Computed values

When cubic Bi<sub>12</sub>O<sub>20</sub>Sn (I23) is calculated with r²SCAN, the distance to the next valence band is 0.00 eV.
When orthorhombic BBr<sub>2</sub>H<sub>2</sub>N (Cmc2<sub>1</sub>) is calculated with r2SCAN+rVV10, the distance to the next valence band is 0.48 eV.